| Formula | Symmetry | Method | Result |
|---|---|---|---|
| Ca4NiAu | C2/c | r²SCAN | Ni 3d electron count per atom (filled states) 9.2; normalized first moment of the occupied Ni 3d projected density of states about E_F -1.52 eV; Au 5d electron count per atom (filled states) 9.9; normalized first moment of the occupied Au 5d projected density of states about E_F -4.86 eV |
| Sr2YSnO6 | P21/c | r²SCAN | Y 4d electron count per atom (filled states) 1.3; normalized first moment of the occupied Y 4d projected density of states about E_F -1.96 eV; Sn 5s electron count per atom (filled states) 0.6; normalized first moment of the occupied Sn 5s projected density of states about E_F -5.51 eV; Sn 5p electron count per atom (filled states) 0.9; normalized first moment of the occupied Sn 5p projected density of states about E_F -3.09 eV |